DFT results

Formula, System, Method, Remark, Highest filled level relative to the polar Pca21 phase's (aligned at the anions) [eV], Lowest empty level relative to the polar Pca21 phase's (aligned at the anions) [eV]
"(Y, Mo) co-doped monoclinic HfO2 (P21/c) with 6.25% Y and 3.12% Mo on the cation sites", "relaxed lattice parameters and positions (zero stress), one Hf29Y2MoO64 SQS, no configurational averaging", HSE06 on r2SCAN+rVV10 geometries, not checked against measurements, 0.03, -0.06